Within r2SCAN+rVV10, the reaction Si-H* + SiHCl3 → Si-Cl* + SiH2Cl2 on Si(100)-(2×1), with one H on each dimer atom (1.18 nm² cell) is found to have a dTS(Si–Cl) of the bond formed in the reaction of 2.58 angstrom, a dTS(Si–H) of the bond formed in the reaction of 1.59 angstrom, a Si–H separation at the saddle point for the bond that breaks of 1.69 angstrom, a Si–Cl separation at the saddle point for the bond that breaks of 2.36 angstrom, a minimum possible magnitude of the transition state's imaginary frequency of 177 cm⁻¹ and a ZPE correction to ETS (reference: separated reactants) of 0.00 eV.